First-principles data

Formula  Space group  Case  Method  Remark  Result  measured
TaNbC2  P-6  -  PET-MAD-S 1.6 (machine-learned potential)  -  second-order elastic constant C44 151.7 GPa  -
CdIn2SnO6  P-3m1  -  MACE-MPA-0+D3(BJ) (machine-learned potential)  -  second-order elastic constant C44 30.12 GPa; Poisson's ratio ν_H in the Hill approximation 0.400  -
In5BN6  P31m  -  GFN1-xTB (tight binding)  -  second-order elastic constant C44 34.06 GPa; Poisson's ratio ν_H in the Hill approximation 0.317; longitudinal acoustic velocity (polycrystalline average) 4.994 km/s; polycrystalline transverse sound velocity 2.585 km/s; Debye temperature from elastic wave velocities 349.3 K  -
BiF3 (bismuth fluoride)  Pm-3m  -  GGA-PBE  -  second-order elastic constant C44 6.72 GPa; Poisson's ratio ν_H in the Hill approximation 0.341  -
Al4As3Bi  P3m1  -  SevenNet-l3i5+D3(BJ) (machine-learned potential)  -  second-order elastic constant C44 19.05 GPa; Poisson's ratio ν_H in the Hill approximation 0.332; longitudinal acoustic velocity (polycrystalline average) 4.468 km/s; polycrystalline transverse sound velocity 2.242 km/s; Debye temperature from elastic wave velocities 256.5 K  -
Sr2HfFeO6  Fm-3m  -  GGA-PBEsol  -  second-order elastic constant C44 92.47 GPa; largest local magnetic moment (spin contribution) 1.655 μ_B; Poisson's ratio ν_H in the Hill approximation 0.258; longitudinal acoustic velocity (polycrystalline average) 6.863 km/s; polycrystalline transverse sound velocity 3.918 km/s; Debye temperature from elastic wave velocities 567.6 K  -
Zn4SSeTe2  P3m1  -  Stillinger-Weber (force field)  -  second-order elastic constant C44 27.31 GPa; Poisson's ratio ν_H in the Hill approximation 0.324; longitudinal acoustic velocity (polycrystalline average) 5.013 km/s; polycrystalline transverse sound velocity 2.555 km/s; Debye temperature from elastic wave velocities 291.8 K  -
Y6AlC2Pb  P4/mmm  -  PET-OMAD-S (machine-learned potential)  -  second-order elastic constant C44 62.68 GPa  -
L12 TaIr3  Pm-3m  -  r²SCAN  -  second-order elastic constant C44 270.9 GPa; Poisson's ratio ν_H in the Hill approximation 0.238; longitudinal acoustic velocity (polycrystalline average) 5.547 km/s; polycrystalline transverse sound velocity 3.254 km/s; Debye temperature from elastic wave velocities 436.6 K  -
Ga4TeSeS2  P3m1  -  PET-OMAD-S+D3(BJ) (machine-learned potential)  -  second-order elastic constant C44 13.10 GPa  -
TaTiSi2  R-3m  -  PET-OMat-S (machine-learned potential)  -  second-order elastic constant C44 89.37 GPa; Poisson's ratio ν_H in the Hill approximation 0.372; longitudinal acoustic velocity (polycrystalline average) 4.971 km/s; polycrystalline transverse sound velocity 2.241 km/s; Debye temperature from elastic wave velocities 293.9 K  -
Ge3C  P-4m2  -  GGA-PBEsol  -  second-order elastic constant C44 84.22 GPa; Poisson's ratio ν_H in the Hill approximation 0.242; Vickers hardness H_V from an empirical formula 9.546 GPa; longitudinal acoustic velocity (polycrystalline average) 5.724 km/s; polycrystalline transverse sound velocity 3.338 km/s; Debye temperature from elastic wave velocities 430.2 K  -
Ga3P2As  P3m1  -  GFN1-xTB (tight binding)  -  second-order elastic constant C44 32.20 GPa  -
Au (gold)  Fm-3m  -  GGA-PBEsol  -  second-order elastic constant C44 34.89 GPa; Poisson's ratio ν_H in the Hill approximation 0.435; longitudinal acoustic velocity (polycrystalline average) 3.278 km/s; polycrystalline transverse sound velocity 1.110 km/s; Debye temperature from elastic wave velocities 146.1 K  C44 = 42 GPa (cubic, single crystal, 296.5 K), Poisson's ratio = 0.42 (hard drawn), longitudinal speed of sound = 3.25 km/s, transverse speed of sound = 1220 m/s, Debye temperature = 175 K (Bloch-Grüneisen fit to resistivity)
Y2MnCrO6  P-6m2  -  MACE-MPA-0 (machine-learned potential)  -  second-order elastic constant C44 82.06 GPa  -
InGa2B3N6  P3m1  -  PET-MAD-S 1.6 (machine-learned potential)  -  second-order elastic constant C44 73.36 GPa; Poisson's ratio ν_H in the Hill approximation 0.371  -
Ti2Mo5CrN8  P3m1  -  PET-OMat-S (machine-learned potential)  -  second-order elastic constant C44 185.5 GPa  -
Al5P4As  I-4  -  PET-OMAD-S (machine-learned potential)  -  second-order elastic constant C44 54.08 GPa; Poisson's ratio ν_H in the Hill approximation 0.278; Vickers hardness H_V from an empirical formula 6.223 GPa; longitudinal acoustic velocity (polycrystalline average) 7.117 km/s; polycrystalline transverse sound velocity 3.944 km/s; Debye temperature from elastic wave velocities 474.7 K  -
Fe3Co2Pt7  P-4m2  -  EAM (force field)  -  second-order elastic constant C44 95.38 GPa; Poisson's ratio ν_H in the Hill approximation 0.371; longitudinal acoustic velocity (polycrystalline average) 4.389 km/s; polycrystalline transverse sound velocity 1.985 km/s; Debye temperature from elastic wave velocities 281.8 K  -
LiMg  P4/mmm  on the lattice of LiBi  r²SCAN  -  second-order elastic constant C44 23.84 GPa  -
SnSi3C4  P-43m  -  DFT-LDA  -  second-order elastic constant C44 210.9 GPa; Poisson's ratio ν_H in the Hill approximation 0.183; Vickers hardness H_V from an empirical formula 24.86 GPa; longitudinal acoustic velocity (polycrystalline average) 9.562 km/s; polycrystalline transverse sound velocity 5.954 km/s; Debye temperature from elastic wave velocities 872.6 K  -
InGaS2  P-6m2  -  PET-OMat-S+D3(BJ) (machine-learned potential)  -  second-order elastic constant C44 10.77 GPa  -
PbSn3S4  R-3m  -  MACE-MPA-0 (machine-learned potential)  -  second-order elastic constant C44 34.67 GPa; Poisson's ratio ν_H in the Hill approximation 0.323; longitudinal acoustic velocity (polycrystalline average) 3.866 km/s; polycrystalline transverse sound velocity 1.976 km/s; Debye temperature from elastic wave velocities 223.6 K  -
TiTaCo3Al3  P-4m2  -  EAM (force field)  -  second-order elastic constant C44 74.47 GPa; Poisson's ratio ν_H in the Hill approximation 0.379; longitudinal acoustic velocity (polycrystalline average) 5.307 km/s; polycrystalline transverse sound velocity 2.344 km/s; Debye temperature from elastic wave velocities 322.5 K  -
In2Ga3N5  R3m  -  PET-MAD-S 1.6 (machine-learned potential)  -  second-order elastic constant C44 62.68 GPa; Poisson's ratio ν_H in the Hill approximation 0.295; Vickers hardness H_V from an empirical formula 11.72 GPa; longitudinal acoustic velocity (polycrystalline average) 6.410 km/s; polycrystalline transverse sound velocity 3.458 km/s; Debye temperature from elastic wave velocities 488.5 K  -
Al2NP  R3m  -  GGA-PBEsol  doubtful: the k-mesh, or the interpolation on it, may be too coarse  second-order elastic constant C44 45.51 GPa  -
Hg2SSe  P63mc  -  PET-MAD-S 1.6 (machine-learned potential)  -  second-order elastic constant C44 11.66 GPa; Poisson's ratio ν_H in the Hill approximation 0.376; longitudinal acoustic velocity (polycrystalline average) 2.982 km/s; polycrystalline transverse sound velocity 1.330 km/s; Debye temperature from elastic wave velocities 147.2 K  -
HgCdSeTe  R3m  -  Stillinger-Weber (force field)  -  second-order elastic constant C44 18.58 GPa; Poisson's ratio ν_H in the Hill approximation 0.310; longitudinal acoustic velocity (polycrystalline average) 3.244 km/s; polycrystalline transverse sound velocity 1.701 km/s; Debye temperature from elastic wave velocities 180.9 K  -
Zn6SSe5  R3  -  SevenNet-l3i5 (machine-learned potential)  -  second-order elastic constant C44 18.80 GPa; Poisson's ratio ν_H in the Hill approximation 0.331; longitudinal acoustic velocity (polycrystalline average) 4.267 km/s; polycrystalline transverse sound velocity 2.143 km/s; Debye temperature from elastic wave velocities 251.2 K  -
Ni2Cu3Al2  R3m  -  PET-OMat-S (machine-learned potential)  -  second-order elastic constant C44 53.65 GPa; Poisson's ratio ν_H in the Hill approximation 0.334; longitudinal acoustic velocity (polycrystalline average) 5.379 km/s; polycrystalline transverse sound velocity 2.686 km/s; Debye temperature from elastic wave velocities 388.0 K  -
Be2BiI  P3m1  -  PET-OMat-S+D3(BJ) (machine-learned potential)  -  second-order elastic constant C44 13.84 GPa; Poisson's ratio ν_H in the Hill approximation 0.254  -
InGaSb2  P3m1  -  GGA-PBEsol  -  second-order elastic constant C44 19.40 GPa; Poisson's ratio ν_H in the Hill approximation 0.282; Vickers hardness H_V from an empirical formula 3.544 GPa; longitudinal acoustic velocity (polycrystalline average) 3.704 km/s; polycrystalline transverse sound velocity 2.042 km/s; Debye temperature from elastic wave velocities 214.4 K  -